compound & system & method & remark & result \\
\hline
Zn-Ti co-doped wurtzite Al0.75Sc0.25N with 8.33% Zn and 8.33% Ti on the cation sites & zero stress, single Al28Sc12Ti4Zn4N48 SQS, lowest-energy unconstrained switching path found, 48 f.u. reversed & DFT-PBEsol & not checked against measurements & activation barrier for ferroelectric switching 60.0 meV per formula unit \\
polar orthorhombic HfO2 (space group 29) with cation-site Er at 6.25% and compensating O vacancies on 1.56% of the O sublattice & Hf30Er2O63 SQS (one configuration), (111) film strained biaxially by 0%, collective polarization reversal, o-t-o path & DFT-r2SCAN & not checked against measurements & activation barrier for ferroelectric switching 69.0 meV per formula unit; ΔE between final and initial polarization states, E_final − E_initial, with dopants kept on their original sites 15.5 meV per formula unit; spontaneous polarization P_s (half the switched charge along c) 47.7 μC/cm2 \\
polar orthorhombic HfO2 (space group 29) with cation-site Sc at 6.25% and compensating O vacancies on 1.56% of the O sublattice & (111) film, -3% biaxial strain, Hf30Sc2O63 SQS cell, homogeneous polarization switching with polar and spacer layers interchanged & DFT-PBEsol & not checked against measurements & activation barrier for ferroelectric switching 49.5 meV per formula unit; ΔE between final and initial polarization states, E_final − E_initial, with dopants kept on their original sites 18.8 meV per formula unit; spontaneous polarization P_s (half the switched charge along c) 56.8 μC/cm2 \\
Pca2₁ Hf0.75Zr0.25O2 with 3.12% Ge on the cation sites & fully relaxed, one Hf23Zr8GeO64 SQS, uniform switching through the tetragonal P4_2/nmc structure & HSE06 on r2SCAN+rVV10 geometries & not checked against measurements & activation barrier for ferroelectric switching 40.1 meV per formula unit \\
Li-Si co-doped wurtzite GaN with 2.08% Li and 4.17% Si on the cation sites & zero stress, single Ga45Si2LiN48 SQS, lowest-energy unconstrained switching path found, 48 f.u. reversed & DFT-r2SCAN & not checked against measurements & activation barrier for ferroelectric switching 109.5 meV per formula unit \\
In-La co-doped wurtzite AlN with 4.17% In and 4.17% La on the cation sites & zero stress, single Al44In2La2N48 SQS, lowest-energy unconstrained switching path found, 48 f.u. reversed & HSE06 on r2SCAN+rVV10 geometries & not checked against measurements & activation barrier for ferroelectric switching 76.9 meV per formula unit \\
polar orthorhombic ZrO2 (space group 29) with cation-site Nd at 6.25% and compensating O vacancies on 1.56% of the O sublattice & (111) film, 0% biaxial strain, Zr30Nd2O63 SQS cell, homogeneous polarization switching with polar and spacer layers interchanged & DFT-r2SCAN & not checked against measurements & activation barrier for ferroelectric switching 32.7 meV per formula unit; ΔE between final and initial polarization states, E_final − E_initial, with dopants kept on their original sites 20.6 meV per formula unit; spontaneous polarization P_s (half the switched charge along c) 44.0 μC/cm2 \\
polar orthorhombic Hf0.5Zr0.5O2 (space group 29) with cation-site Ga at 12.5% and compensating O vacancies on 3.12% of the O sublattice & (001) layer under equibiaxial strain of +2%, one Hf14Zr14Ga4O62 special quasi-random cell, domain-wall-free switching through Pbcm with oxygen displaced across the cation layers & DFT (LDA) & not checked against measurements; the polar phase is strongly distorted; includes an atom's hop to another site & activation barrier for ferroelectric switching 154.1 meV per formula unit; ΔE between final and initial polarization states, E_final − E_initial, with dopants kept on their original sites 17.0 meV per formula unit; spontaneous polarization P_s (half the switched charge along c) 76.7 μC/cm2 \\
Hf0.5Zr0.5O2 (Pca2₁) & (101) layer under equibiaxial strain of +3%, one Hf16Zr16O64 special quasi-random cell, domain-wall-free switching through Pbcm with oxygen displaced across the cation layers & HSE06 on r2SCAN+rVV10 geometries & not checked against measurements & activation barrier for ferroelectric switching 226.1 meV per formula unit \\
wurtzite AlN with Zn on 12.5% of the cation sites and Sn on 12.5% of the cation sites & stress-free, one quasi-random Al36Zn6Sn6N48 cell, uniform polarization reversal through the layered hexagonal structure & r2SCAN+rVV10 & not checked against measurements & activation barrier for ferroelectric switching 272.2 meV per formula unit; ΔE between final and initial polarization states, E_final − E_initial, with dopants kept on their original sites -6.8 meV per formula unit; spontaneous polarization P_s (half the switched charge along c) 130.3 μC/cm2 \\
B4 Al0.67Sc0.33N with 4.17% As occupancy of the anion site & zero stress, single Al32Sc16N46As2 SQS, lowest-energy unconstrained switching path found, 48 f.u. reversed & DFT-r2SCAN & not checked against measurements & activation barrier for ferroelectric switching 58.9 meV per formula unit \\
wurtzite ZnO with Ca on 8.33% of the cation sites & (0001) film at -1% biaxial strain, one quasi-random Zn44Ca4O48 cell, lowest unconstrained path found for polarization reversal in 48 formula units & HSE06 on r2SCAN+rVV10 geometries & not checked against measurements & activation barrier for ferroelectric switching 50.7 meV per formula unit \\
Pca2₁ HfO2 with 6.25% Ti on the cation sites & (001) layer under equibiaxial strain of 0%, one Hf30Ti2O64 special quasi-random cell, domain-wall-free switching through Pbcm with oxygen displaced across the cation layers & r2SCAN+rVV10 & not checked against measurements & activation barrier for ferroelectric switching 155.2 meV per formula unit; ΔE between final and initial polarization states, E_final − E_initial, with dopants kept on their original sites 0.1 meV per formula unit; spontaneous polarization P_s (half the switched charge along c) 68.8 μC/cm2 \\
Zn-Zr co-doped wurtzite AlN with 16.7% Zn and 16.7% Zr on the cation sites & (0001) epitaxial film, biaxial strain of +1%, alloy modelled by one Al32Zn8Zr8N48 SQS, spatially uniform P reversal passing through hexagonal BN-like layers & DFT-r2SCAN & not checked against measurements & activation barrier for ferroelectric switching 260.5 meV per formula unit; ΔE between final and initial polarization states, E_final − E_initial, with dopants kept on their original sites -7.6 meV per formula unit; spontaneous polarization P_s (half the switched charge along c) 113.5 μC/cm2 \\
Ca-Ti co-doped wurtzite GaN with 16.7% Ca and 16.7% Ti on the cation sites & (0001) epitaxial film, biaxial strain of +2%, alloy modelled by one Ga32Ca8Ti8N48 SQS, spatially uniform P reversal passing through hexagonal BN-like layers & DFT-r2SCAN & not checked against measurements & activation barrier for ferroelectric switching 291.9 meV per formula unit; ΔE between final and initial polarization states, E_final − E_initial, with dopants kept on their original sites 2.7 meV per formula unit; spontaneous polarization P_s (half the switched charge along c) 111.9 μC/cm2 \\
polar orthorhombic Hf0.75Zr0.25O2 (space group 29) with cation-site Ba at 6.25% and compensating O vacancies on 3.12% of the O sublattice & fully relaxed, one Hf23Zr7Ba2O62 SQS, uniform shift-across (SA) switching path through Pbcm, O passing through the cation planes & r2SCAN+rVV10 & not checked against measurements & activation barrier for ferroelectric switching 130.4 meV per formula unit; ΔE between final and initial polarization states, E_final − E_initial, with dopants kept on their original sites -3.4 meV per formula unit; spontaneous polarization P_s (half the switched charge along c) 60.4 μC/cm2 \\
6.25 cat% Al-doped polar orthorhombic ZrO2 (Pca21) with charge-compensating vacancies on 1.56% of the oxygen sites and dopants sequentially filling neighboring cation layers perpendicular to the c axis & zero stress, Zr30Al2O63 supercell, homogeneous switching with the polar and spacer layers exchanging roles & r2SCAN+rVV10 & not checked against measurements & activation barrier for ferroelectric switching 33.1 meV per formula unit; ΔE between final and initial polarization states, E_final − E_initial, with dopants kept on their original sites 25.7 meV per formula unit; spontaneous polarization P_s (half the switched charge along c) 43.1 μC/cm2 \\
Ca-Sn co-doped wurtzite GaN with 25% Ca and 25% Sn on the cation sites & zero stress, single Ga24Ca12Sn12N48 SQS, lowest-energy unconstrained switching path found, 48 f.u. reversed & DFT (LDA) & not checked against measurements & activation barrier for ferroelectric switching 66.4 meV per formula unit \\
polar orthorhombic ZrO2 (space group 29) with cation-site Al at 12.5% and compensating O vacancies on 3.12% of the O sublattice & (111) epitaxial film, +2% biaxial strain, alloy modeled by one Zr28Al4O62 SQS, polarization reversal of 32 formula units along the lowest path found without constraints & DFT (LDA) & not checked against measurements; the polar phase is strongly distorted & activation barrier for ferroelectric switching 55.5 meV per formula unit \\
wurtzite ZnO with Si on 4.17% of the cation sites and compensating vacancies on 4.17% of the cation sites & stress-free, one quasi-random Zn44Si2O48 cell, lowest unconstrained path found for polarization reversal in 48 formula units & r2SCAN+rVV10 & not checked against measurements & activation barrier for ferroelectric switching 41.1 meV per formula unit \\
polar orthorhombic HfO2 (space group 29) with cation-site Sr at 6.25% and compensating O vacancies on 3.12% of the O sublattice & (001) epitaxial film, 0% biaxial strain, alloy modeled by one Hf30Sr2O62 SQS, polarization reversal of 32 formula units along the lowest path found without constraints & r2SCAN+rVV10 & not checked against measurements & activation barrier for ferroelectric switching 29.6 meV per formula unit \\
polar Pca2₁ phase of ZrO2 with 6.25 cat.% Ta and N on 3.12% of anion sites & zero stress, single Zr30Ta2O62N2 SQS, lowest-energy unconstrained switching path found, 32 f.u. reversed & r2SCAN+rVV10 & not checked against measurements & activation barrier for ferroelectric switching 41.9 meV per formula unit \\
polar orthorhombic ZrO2 (space group 29) with cation-site Be at 3.12% and compensating O vacancies on 1.56% of the O sublattice & (001) layer under equibiaxial strain of -2%, one Zr31BeO63 special quasi-random cell, domain-wall-free switching through Pbcm with oxygen displaced across the cation layers & DFT (LDA) & not checked against measurements & activation barrier for ferroelectric switching 120.9 meV per formula unit; ΔE between final and initial polarization states, E_final − E_initial, with dopants kept on their original sites 9.8 meV per formula unit; spontaneous polarization P_s (half the switched charge along c) 71.6 μC/cm2 \\
(C, O)-codoped wurtzite AlN (4.17% and 4.17% of anion sites, respectively) & no applied stress, Al48C2N44O2 supercell, polarity inversion in 48 f.u. via the lowest-energy unconstrained route found & DFT-r2SCAN & not checked against measurements & activation barrier for ferroelectric switching 81.2 meV per formula unit \\